RPA@r²SCAN gives tetragonal HfV3 in P4/nmm, no. 129 (remark: doubtful: it includes the strain energy of another functional's geometry) a formation energy of 0.09 eV/atom.
r2SCAN predicts that WSnO4 in Pnna has a theoretical band gap of 1.29 eV. In the lab, WSnO4 (Pnna) shows a band gap of 1.7 eV (α, approximate).
LDA predicts that monoclinic Zn2Al3GaTe8 in C2, no. 5 (remark: doubtful: it includes the strain energy of another functional's geometry) has a formation energy of -0.37 eV/atom.
PBEsol predicts that trigonal Mo2CrTaN4 in P-3m1, no. 164 has an elastic constant C33 of 800.7 GPa, an elastic constant C44 of 234.5 GPa, a Poisson's ratio (Hill average) of 0.243, a longitudinal speed of sound in a polycrystal of 8.040 km/s, a transverse speed of sound in a polycrystal of 4.685 km/s and an elastic Debye temperature of 728.8 K.
SevenNet-l3i5 (machine-learned potential) gives tetragonal Fe3CoPd4 in P4/mmm, no. 123 a volume of 13.9 Å³/atom.
LDA predicts that C4H5N3O2 in P1 (+2% uniaxial strain along [010]) has a hole mass (harmonic mean over directions) of 1.800 m_e.
HSE06 gives tetragonal K5AgO2Se in P4/mmm, no. 123 (+2% uniaxial deformation along [001]) a lattice constant a of 5.247 Å, a lattice constant c of 9.454 Å, a density of 2.643 g/cm³, a mean distance to the nearest neighbour of 2.542 Å, a shortest distance from O to its first shell of neighbours of 2.022 Å and a longest distance from O to its first shell of neighbours of 2.022 Å.
LDA gives monoclinic SiBiTe3 in P21/m, no. 11 (remark: doubtful: it includes the strain energy of another functional's geometry) a formation energy of -0.04 eV/atom.
LDA predicts that rhombohedral Sr2HfPbO6 in R3, no. 146 (remark: doubtful) has a hole mass (harmonic mean over directions) of 1.165 m_e.
PBEsol gives ZnSnAs2 in Amm2 an energy relative to the I-42d order of 40.24 meV/atom.
PBEsol predicts that orthorhombic Pt3Ni4 in Immm, no. 71 ((010)-layered antiferromagnetic order) has a theoretical band gap of 0.00 eV.
r2SCAN gives orthorhombic W2CoAg in Pmm2, no. 25 (at 8 GPa) a density of states within about 0.2 eV of the Fermi level of 0.742 states/eV per atom and a mean Fermi velocity of 3.500 10⁵ m/s.